{"formula": "LaNiIn", "sg": "P-62m", "case": "r2SCAN structure", "xc": "r2SCAN + Boltzmann transport with a constant mean free path", "remark": "not checked against measurements", "transverse orbital magnetoresistance Δρ/ρ (averaged over three axes, with field times mean free path at 100 T nm) [%]": 2.5, "transverse orbital magnetoresistance Δρ/ρ (averaged over three axes, with field times mean free path at 1000 T nm) [%]": 65, "longitudinal orbital magnetoresistance Δρ/ρ (averaged over three axes, with field times mean free path at 100 T nm) [%]": 1.4, "longitudinal orbital magnetoresistance Δρ/ρ (averaged over three axes, with field times mean free path at 1000 T nm) [%]": 25}
{"formula": "Li2CuSn", "sg": "F-43m", "case": "r2SCAN structure", "xc": "r2SCAN+SOC + Boltzmann transport with a constant mean free path", "remark": "not checked against measurements", "transverse orbital magnetoresistance Δρ/ρ (averaged over three axes, with field times mean free path at 100 T nm) [%]": 0.48, "transverse orbital magnetoresistance Δρ/ρ (averaged over three axes, with field times mean free path at 1000 T nm) [%]": 20, "longitudinal orbital magnetoresistance Δρ/ρ (averaged over three axes, with field times mean free path at 100 T nm) [%]": 0.41, "longitudinal orbital magnetoresistance Δρ/ρ (averaged over three axes, with field times mean free path at 1000 T nm) [%]": 16}
{"formula": "orthorhombic LaPtGa", "sg": "Pnma, #62", "case": "DFT-r2SCAN optimised structure, b0 < a0 < c0", "xc": "PBEsol + Boltzmann transport with a constant mean free path", "remark": "not checked against measurements", "transverse orbital magnetoresistance Δρ/ρ (averaged over three axes, with field times mean free path at 100 T nm) [%]": 3.3, "transverse orbital magnetoresistance Δρ/ρ (averaged over three axes, with field times mean free path at 1000 T nm) [%]": 70, "longitudinal orbital magnetoresistance Δρ/ρ (averaged over three axes, with field times mean free path at 100 T nm) [%]": 1.8, "longitudinal orbital magnetoresistance Δρ/ρ (averaged over three axes, with field times mean free path at 1000 T nm) [%]": 29}
{"formula": "Ti2P", "sg": "P-62m", "case": "r2SCAN structure", "xc": "r2SCAN + Boltzmann transport with a constant mean free path", "remark": "not checked against measurements", "transverse orbital magnetoresistance Δρ/ρ (averaged over three axes, with field times mean free path at 100 T nm) [%]": 1.8, "transverse orbital magnetoresistance Δρ/ρ (averaged over three axes, with field times mean free path at 1000 T nm) [%]": 52, "longitudinal orbital magnetoresistance Δρ/ρ (averaged over three axes, with field times mean free path at 100 T nm) [%]": 0.84, "longitudinal orbital magnetoresistance Δρ/ρ (averaged over three axes, with field times mean free path at 1000 T nm) [%]": 17}
{"formula": "alpha-V2C", "case": "structure optimized with r2SCAN, axes chosen so that b > c > a", "xc": "r2SCAN + Boltzmann transport with a constant mean free path", "remark": "not checked against measurements", "transverse orbital magnetoresistance Δρ/ρ (averaged over three axes, with field times mean free path at 100 T nm) [%]": 1.9, "transverse orbital magnetoresistance Δρ/ρ (averaged over three axes, with field times mean free path at 1000 T nm) [%]": 61, "longitudinal orbital magnetoresistance Δρ/ρ (averaged over three axes, with field times mean free path at 100 T nm) [%]": 0.99, "longitudinal orbital magnetoresistance Δρ/ρ (averaged over three axes, with field times mean free path at 1000 T nm) [%]": 27}
{"formula": "rock-salt YTe", "sg": "Fm-3m, #225", "case": "cell and coordinates from the r²SCAN meta-GGA", "xc": "PBEsol + Boltzmann transport with a constant mean free path", "remark": "not checked against measurements; without dispersion, so weakly bound layers or chains may lie too far apart; the lattice has imaginary phonons at 295 K in one or more functionals", "transverse orbital magnetoresistance Δρ/ρ (averaged over three axes, with field times mean free path at 100 T nm) [%]": 0.87, "transverse orbital magnetoresistance Δρ/ρ (averaged over three axes, with field times mean free path at 1000 T nm) [%]": 14, "longitudinal orbital magnetoresistance Δρ/ρ (averaged over three axes, with field times mean free path at 100 T nm) [%]": 0.50, "longitudinal orbital magnetoresistance Δρ/ρ (averaged over three axes, with field times mean free path at 1000 T nm) [%]": 3.2}
{"formula": "TiSnSb", "sg": "Fddd", "case": "r2SCAN structure, axes a < b < c", "xc": "PBEsol + Boltzmann transport with a constant mean free path", "remark": "not checked against measurements", "transverse orbital magnetoresistance Δρ/ρ (averaged over three axes, with field times mean free path at 100 T nm) [%]": 2.3, "transverse orbital magnetoresistance Δρ/ρ (averaged over three axes, with field times mean free path at 1000 T nm) [%]": 50, "longitudinal orbital magnetoresistance Δρ/ρ (averaged over three axes, with field times mean free path at 100 T nm) [%]": 1.0, "longitudinal orbital magnetoresistance Δρ/ρ (averaged over three axes, with field times mean free path at 1000 T nm) [%]": 19}
{"formula": "ZrAl3-type Pd3In", "case": "cell and coordinates from the r²SCAN meta-GGA", "xc": "r2SCAN + Boltzmann transport with a constant mean free path", "remark": "not checked against measurements", "transverse orbital magnetoresistance Δρ/ρ (averaged over three axes, with field times mean free path at 100 T nm) [%]": 3.0, "transverse orbital magnetoresistance Δρ/ρ (averaged over three axes, with field times mean free path at 1000 T nm) [%]": 76, "longitudinal orbital magnetoresistance Δρ/ρ (averaged over three axes, with field times mean free path at 100 T nm) [%]": 1.8, "longitudinal orbital magnetoresistance Δρ/ρ (averaged over three axes, with field times mean free path at 1000 T nm) [%]": 48}
{"formula": "hexagonal Zr5Al3C", "sg": "P6_3/mcm, #193", "case": "cell and coordinates from the r²SCAN meta-GGA", "xc": "LAK + Boltzmann transport with a constant mean free path", "remark": "not checked against measurements", "transverse orbital magnetoresistance Δρ/ρ (averaged over three axes, with field times mean free path at 100 T nm) [%]": 2.6, "transverse orbital magnetoresistance Δρ/ρ (averaged over three axes, with field times mean free path at 1000 T nm) [%]": 62, "longitudinal orbital magnetoresistance Δρ/ρ (averaged over three axes, with field times mean free path at 100 T nm) [%]": 1.4, "longitudinal orbital magnetoresistance Δρ/ρ (averaged over three axes, with field times mean free path at 1000 T nm) [%]": 29}
{"formula": "hexagonal ZrAuGa", "sg": "P-6m2, #187", "case": "cell and coordinates from the r²SCAN meta-GGA", "xc": "r2SCAN+SOC + Boltzmann transport with a constant mean free path", "remark": "not checked against measurements", "transverse orbital magnetoresistance Δρ/ρ (averaged over three axes, with field times mean free path at 100 T nm) [%]": 0.84, "transverse orbital magnetoresistance Δρ/ρ (averaged over three axes, with field times mean free path at 1000 T nm) [%]": 43, "longitudinal orbital magnetoresistance Δρ/ρ (averaged over three axes, with field times mean free path at 100 T nm) [%]": 0.32, "longitudinal orbital magnetoresistance Δρ/ρ (averaged over three axes, with field times mean free path at 1000 T nm) [%]": 12}
{"formula": "cubic Y3Ni6Ga2", "sg": "Im-3m, #229", "case": "cell and coordinates from the r²SCAN meta-GGA", "xc": "LAK + Boltzmann transport with a constant mean free path", "remark": "not checked against measurements", "transverse orbital magnetoresistance Δρ/ρ (averaged over three axes, with field times mean free path at 100 T nm) [%]": 4.6, "transverse orbital magnetoresistance Δρ/ρ (averaged over three axes, with field times mean free path at 1000 T nm) [%]": 94, "longitudinal orbital magnetoresistance Δρ/ρ (averaged over three axes, with field times mean free path at 100 T nm) [%]": 2.5, "longitudinal orbital magnetoresistance Δρ/ρ (averaged over three axes, with field times mean free path at 1000 T nm) [%]": 32}
{"formula": "NaHg2", "sg": "P6/mmm", "case": "r2SCAN structure", "xc": "LAK + Boltzmann transport with a constant mean free path", "remark": "not checked against measurements; the lattice has imaginary phonons at 295 K in one or more functionals", "transverse orbital magnetoresistance Δρ/ρ (averaged over three axes, with field times mean free path at 100 T nm) [%]": 1.0, "transverse orbital magnetoresistance Δρ/ρ (averaged over three axes, with field times mean free path at 1000 T nm) [%]": 26, "longitudinal orbital magnetoresistance Δρ/ρ (averaged over three axes, with field times mean free path at 100 T nm) [%]": 0.32, "longitudinal orbital magnetoresistance Δρ/ρ (averaged over three axes, with field times mean free path at 1000 T nm) [%]": 7.3}
{"formula": "orthorhombic NbRh", "sg": "Pmma, #51", "case": "r2SCAN-relaxed structure, b < c < a", "xc": "r2SCAN + Boltzmann transport with a constant mean free path", "remark": "not checked against measurements", "transverse orbital magnetoresistance Δρ/ρ (averaged over three axes, with field times mean free path at 100 T nm) [%]": 2.2, "transverse orbital magnetoresistance Δρ/ρ (averaged over three axes, with field times mean free path at 1000 T nm) [%]": 46, "longitudinal orbital magnetoresistance Δρ/ρ (averaged over three axes, with field times mean free path at 100 T nm) [%]": 0.61, "longitudinal orbital magnetoresistance Δρ/ρ (averaged over three axes, with field times mean free path at 1000 T nm) [%]": 9.7}
{"formula": "tetragonal Li2AuSn2", "sg": "I4_1/amd, #141", "case": "cell and coordinates from the r²SCAN meta-GGA", "xc": "PBEsol + Boltzmann transport with a constant mean free path", "remark": "not checked against measurements", "transverse orbital magnetoresistance Δρ/ρ (averaged over three axes, with field times mean free path at 100 T nm) [%]": 2.8, "transverse orbital magnetoresistance Δρ/ρ (averaged over three axes, with field times mean free path at 1000 T nm) [%]": 54, "longitudinal orbital magnetoresistance Δρ/ρ (averaged over three axes, with field times mean free path at 100 T nm) [%]": 1.1, "longitudinal orbital magnetoresistance Δρ/ρ (averaged over three axes, with field times mean free path at 1000 T nm) [%]": 17}
{"formula": "orthorhombic TiB", "sg": "Pnma, #62", "case": "r2SCAN-relaxed structure, b < c < a", "xc": "LAK + Boltzmann transport with a constant mean free path", "remark": "not checked against measurements", "transverse orbital magnetoresistance Δρ/ρ (averaged over three axes, with field times mean free path at 100 T nm) [%]": 0.34, "transverse orbital magnetoresistance Δρ/ρ (averaged over three axes, with field times mean free path at 1000 T nm) [%]": 18, "longitudinal orbital magnetoresistance Δρ/ρ (averaged over three axes, with field times mean free path at 100 T nm) [%]": 0.12, "longitudinal orbital magnetoresistance Δρ/ρ (averaged over three axes, with field times mean free path at 1000 T nm) [%]": 5.8}
{"formula": "hexagonal Hf5NiSb3", "sg": "P6_3/mcm, #193", "case": "cell and coordinates from the r²SCAN meta-GGA", "xc": "r2SCAN + Boltzmann transport with a constant mean free path", "remark": "not checked against measurements", "transverse orbital magnetoresistance Δρ/ρ (averaged over three axes, with field times mean free path at 100 T nm) [%]": 3.7, "transverse orbital magnetoresistance Δρ/ρ (averaged over three axes, with field times mean free path at 1000 T nm) [%]": 98, "longitudinal orbital magnetoresistance Δρ/ρ (averaged over three axes, with field times mean free path at 100 T nm) [%]": 1.7, "longitudinal orbital magnetoresistance Δρ/ρ (averaged over three axes, with field times mean free path at 1000 T nm) [%]": 24}
{"formula": "C11b TaNi2", "case": "cell and coordinates from the r²SCAN meta-GGA", "xc": "LAK + Boltzmann transport with a constant mean free path", "remark": "not checked against measurements; the lattice has imaginary phonons at 295 K in one or more functionals", "transverse orbital magnetoresistance Δρ/ρ (averaged over three axes, with field times mean free path at 100 T nm) [%]": 0.26, "transverse orbital magnetoresistance Δρ/ρ (averaged over three axes, with field times mean free path at 1000 T nm) [%]": 16, "longitudinal orbital magnetoresistance Δρ/ρ (averaged over three axes, with field times mean free path at 100 T nm) [%]": 0.13, "longitudinal orbital magnetoresistance Δρ/ρ (averaged over three axes, with field times mean free path at 1000 T nm) [%]": 7.8}
{"formula": "cubic Ca3Ni4Ga4", "sg": "I-43m, #217", "case": "cell and coordinates from the r²SCAN meta-GGA", "xc": "r2SCAN + Boltzmann transport with a constant mean free path", "remark": "not checked against measurements", "transverse orbital magnetoresistance Δρ/ρ (averaged over three axes, with field times mean free path at 100 T nm) [%]": 2.9, "transverse orbital magnetoresistance Δρ/ρ (averaged over three axes, with field times mean free path at 1000 T nm) [%]": 86, "longitudinal orbital magnetoresistance Δρ/ρ (averaged over three axes, with field times mean free path at 100 T nm) [%]": 1.5, "longitudinal orbital magnetoresistance Δρ/ρ (averaged over three axes, with field times mean free path at 1000 T nm) [%]": 22}
{"formula": "tetragonal BaCu2Sb2", "sg": "P4/nmm, #129", "case": "cell and coordinates from the r²SCAN meta-GGA", "xc": "r2SCAN + Boltzmann transport with a constant mean free path", "remark": "not checked against measurements", "transverse orbital magnetoresistance Δρ/ρ (averaged over three axes, with field times mean free path at 100 T nm) [%]": 3.3, "transverse orbital magnetoresistance Δρ/ρ (averaged over three axes, with field times mean free path at 1000 T nm) [%]": 87, "longitudinal orbital magnetoresistance Δρ/ρ (averaged over three axes, with field times mean free path at 100 T nm) [%]": 0.68, "longitudinal orbital magnetoresistance Δρ/ρ (averaged over three axes, with field times mean free path at 1000 T nm) [%]": 9.6}
{"formula": "orthorhombic YNiIn2", "sg": "Cmcm, #63", "case": "structure optimized with r2SCAN, axes chosen so that b > c > a", "xc": "r2SCAN + Boltzmann transport with a constant mean free path", "remark": "not checked against measurements", "transverse orbital magnetoresistance Δρ/ρ (averaged over three axes, with field times mean free path at 100 T nm) [%]": 1.5, "transverse orbital magnetoresistance Δρ/ρ (averaged over three axes, with field times mean free path at 1000 T nm) [%]": 29, "longitudinal orbital magnetoresistance Δρ/ρ (averaged over three axes, with field times mean free path at 100 T nm) [%]": 0.42, "longitudinal orbital magnetoresistance Δρ/ρ (averaged over three axes, with field times mean free path at 1000 T nm) [%]": 8.6}
{"formula": "hexagonal LiHg3", "sg": "P6_3/mmc, #194", "case": "cell and coordinates from the r²SCAN meta-GGA", "xc": "HSE06 + Boltzmann transport with a constant mean free path", "remark": "not checked against measurements", "transverse orbital magnetoresistance Δρ/ρ (averaged over three axes, with field times mean free path at 100 T nm) [%]": 2.9, "transverse orbital magnetoresistance Δρ/ρ (averaged over three axes, with field times mean free path at 1000 T nm) [%]": 61, "longitudinal orbital magnetoresistance Δρ/ρ (averaged over three axes, with field times mean free path at 100 T nm) [%]": 1.2, "longitudinal orbital magnetoresistance Δρ/ρ (averaged over three axes, with field times mean free path at 1000 T nm) [%]": 21}
{"formula": "tetragonal YPt2Si2", "sg": "I4/mmm, #139", "case": "cell and coordinates from the r²SCAN meta-GGA", "xc": "PBEsol + Boltzmann transport with a constant mean free path", "remark": "not checked against measurements", "transverse orbital magnetoresistance Δρ/ρ (averaged over three axes, with field times mean free path at 100 T nm) [%]": 0.84, "transverse orbital magnetoresistance Δρ/ρ (averaged over three axes, with field times mean free path at 1000 T nm) [%]": 31, "longitudinal orbital magnetoresistance Δρ/ρ (averaged over three axes, with field times mean free path at 100 T nm) [%]": 0.30, "longitudinal orbital magnetoresistance Δρ/ρ (averaged over three axes, with field times mean free path at 1000 T nm) [%]": 10}
{"formula": "tetragonal YRh2Ge2", "sg": "I4/mmm, #139", "case": "cell and coordinates from the r²SCAN meta-GGA", "xc": "HSE06 + Boltzmann transport with a constant mean free path", "remark": "not checked against measurements", "transverse orbital magnetoresistance Δρ/ρ (averaged over three axes, with field times mean free path at 100 T nm) [%]": 0.38, "transverse orbital magnetoresistance Δρ/ρ (averaged over three axes, with field times mean free path at 1000 T nm) [%]": 14, "longitudinal orbital magnetoresistance Δρ/ρ (averaged over three axes, with field times mean free path at 100 T nm) [%]": 0.18, "longitudinal orbital magnetoresistance Δρ/ρ (averaged over three axes, with field times mean free path at 1000 T nm) [%]": 9.7}
{"formula": "tetragonal SrAu2Ge2", "sg": "I4/mmm, #139", "case": "cell and coordinates from the r²SCAN meta-GGA", "xc": "LAK + Boltzmann transport with a constant mean free path", "remark": "not checked against measurements", "transverse orbital magnetoresistance Δρ/ρ (averaged over three axes, with field times mean free path at 100 T nm) [%]": 1.1, "transverse orbital magnetoresistance Δρ/ρ (averaged over three axes, with field times mean free path at 1000 T nm) [%]": 27, "longitudinal orbital magnetoresistance Δρ/ρ (averaged over three axes, with field times mean free path at 100 T nm) [%]": 0.27, "longitudinal orbital magnetoresistance Δρ/ρ (averaged over three axes, with field times mean free path at 1000 T nm) [%]": 7.8}
{"formula": "cubic perovskite BaNbO3", "sg": "Pm-3m, #221", "case": "cell and coordinates from the r²SCAN meta-GGA", "xc": "HSE06 + Boltzmann transport with a constant mean free path", "remark": "not checked against measurements", "transverse orbital magnetoresistance Δρ/ρ (averaged over three axes, with field times mean free path at 100 T nm) [%]": 0.42, "transverse orbital magnetoresistance Δρ/ρ (averaged over three axes, with field times mean free path at 1000 T nm) [%]": 13, "longitudinal orbital magnetoresistance Δρ/ρ (averaged over three axes, with field times mean free path at 100 T nm) [%]": 0.18, "longitudinal orbital magnetoresistance Δρ/ρ (averaged over three axes, with field times mean free path at 1000 T nm) [%]": 2.3}
{"formula": "B2 ScRh", "sg": "Pm-3m", "case": "r2SCAN structure", "xc": "r2SCAN+SOC + Boltzmann transport with a constant mean free path", "remark": "not checked against measurements", "transverse orbital magnetoresistance Δρ/ρ (averaged over three axes, with field times mean free path at 100 T nm) [%]": 2.7, "transverse orbital magnetoresistance Δρ/ρ (averaged over three axes, with field times mean free path at 1000 T nm) [%]": 62, "longitudinal orbital magnetoresistance Δρ/ρ (averaged over three axes, with field times mean free path at 100 T nm) [%]": 0.29, "longitudinal orbital magnetoresistance Δρ/ρ (averaged over three axes, with field times mean free path at 1000 T nm) [%]": 3.1}
{"formula": "Hf2Ni2Sn", "sg": "P42/mnm", "case": "r2SCAN structure", "xc": "LAK + Boltzmann transport with a constant mean free path", "remark": "not checked against measurements", "transverse orbital magnetoresistance Δρ/ρ (averaged over three axes, with field times mean free path at 100 T nm) [%]": 2.1, "transverse orbital magnetoresistance Δρ/ρ (averaged over three axes, with field times mean free path at 1000 T nm) [%]": 62, "longitudinal orbital magnetoresistance Δρ/ρ (averaged over three axes, with field times mean free path at 100 T nm) [%]": 0.73, "longitudinal orbital magnetoresistance Δρ/ρ (averaged over three axes, with field times mean free path at 1000 T nm) [%]": 17}
{"formula": "orthorhombic Lu3Pd2Ga9", "sg": "Immm, #71", "case": "r²SCAN geometry, a < b < c setting", "xc": "r2SCAN+SOC + Boltzmann transport with a constant mean free path", "remark": "not checked against measurements", "transverse orbital magnetoresistance Δρ/ρ (averaged over three axes, with field times mean free path at 100 T nm) [%]": 3.4, "transverse orbital magnetoresistance Δρ/ρ (averaged over three axes, with field times mean free path at 1000 T nm) [%]": 81, "longitudinal orbital magnetoresistance Δρ/ρ (averaged over three axes, with field times mean free path at 100 T nm) [%]": 1.3, "longitudinal orbital magnetoresistance Δρ/ρ (averaged over three axes, with field times mean free path at 1000 T nm) [%]": 18}
{"formula": "orthorhombic YNi4Si", "sg": "Cmmm, #65", "case": "crystal structure from r2SCAN, cell edges c, a, b in order of increasing length", "xc": "PBEsol + Boltzmann transport with a constant mean free path", "remark": "not checked against measurements", "transverse orbital magnetoresistance Δρ/ρ (averaged over three axes, with field times mean free path at 100 T nm) [%]": 1.6, "transverse orbital magnetoresistance Δρ/ρ (averaged over three axes, with field times mean free path at 1000 T nm) [%]": 44, "longitudinal orbital magnetoresistance Δρ/ρ (averaged over three axes, with field times mean free path at 100 T nm) [%]": 0.93, "longitudinal orbital magnetoresistance Δρ/ρ (averaged over three axes, with field times mean free path at 1000 T nm) [%]": 23}
{"formula": "Zr6CoAs2", "sg": "P-62m", "case": "r2SCAN structure", "xc": "HSE06 + Boltzmann transport with a constant mean free path", "remark": "not checked against measurements", "transverse orbital magnetoresistance Δρ/ρ (averaged over three axes, with field times mean free path at 100 T nm) [%]": 0.89, "transverse orbital magnetoresistance Δρ/ρ (averaged over three axes, with field times mean free path at 1000 T nm) [%]": 33, "longitudinal orbital magnetoresistance Δρ/ρ (averaged over three axes, with field times mean free path at 100 T nm) [%]": 0.52, "longitudinal orbital magnetoresistance Δρ/ρ (averaged over three axes, with field times mean free path at 1000 T nm) [%]": 20}
{"formula": "RbBi2", "sg": "Fd-3m", "case": "r2SCAN structure", "xc": "r2SCAN + Boltzmann transport with a constant mean free path", "remark": "not checked against measurements; without dispersion, so weakly bound layers or chains may lie too far apart", "transverse orbital magnetoresistance Δρ/ρ (averaged over three axes, with field times mean free path at 100 T nm) [%]": 3.6, "transverse orbital magnetoresistance Δρ/ρ (averaged over three axes, with field times mean free path at 1000 T nm) [%]": 80, "longitudinal orbital magnetoresistance Δρ/ρ (averaged over three axes, with field times mean free path at 100 T nm) [%]": 2.4, "longitudinal orbital magnetoresistance Δρ/ρ (averaged over three axes, with field times mean free path at 1000 T nm) [%]": 46}
{"formula": "orthorhombic ZrTi2O", "sg": "Cmmm, #65", "case": "crystal structure from r2SCAN, cell edges c, a, b in order of increasing length", "xc": "r2SCAN+SOC + Boltzmann transport with a constant mean free path", "remark": "not checked against measurements", "transverse orbital magnetoresistance Δρ/ρ (averaged over three axes, with field times mean free path at 100 T nm) [%]": 1.1, "transverse orbital magnetoresistance Δρ/ρ (averaged over three axes, with field times mean free path at 1000 T nm) [%]": 31, "longitudinal orbital magnetoresistance Δρ/ρ (averaged over three axes, with field times mean free path at 100 T nm) [%]": 0.46, "longitudinal orbital magnetoresistance Δρ/ρ (averaged over three axes, with field times mean free path at 1000 T nm) [%]": 15}